Task: estimate the HISS + one-dimensional multiphonon theory with HSE06 coupling result for substitutional Pb on the Mg site in MgO (M_tot = 0 μ_B at q = +2, M_tot = 1 μ_B at q = +1) (remark: other routes probably dominate; such values missed their lab check badly, and real capture can be far faster).
Answer: electron capture cross-section σn at room temperature via direct multiphonon emission, defect charge q = +2 before capture 1.6e-18 cm²

Q: What does r2SCAN ΔSCF give for substitutional Y on the Hf site adjacent to substitutional Ti on the Hf site in zircon-type HfSiO4 (charge -1, atom: Ti with 8 O at 1.98 to 2.37 Å, part of the defect) (remark: such values missed their lab check, which had only other elements)?
A: The ΔEB(Ti 2p) relative to Ti_Hf (q = 0) is -0.31 eV, the initial-state term of ΔEB(Ti 2p) (reference: Ti on the Hf site, defect charge 0) is -0.34 eV and the final-state component of the Ti 2p CLS (vs. Ti_Hf with q = 0) is 0.03 eV.